{"compound": "PbSnSSe", "space_group": "Cm, monoclinic", "system": "bromine incorporated on the sulfur sublattice (site 1 of 2), site fraction 1/9", "method": "DFT-PBEsol", "remark": "doubtful", "energy of substitution [eV]": 0.00}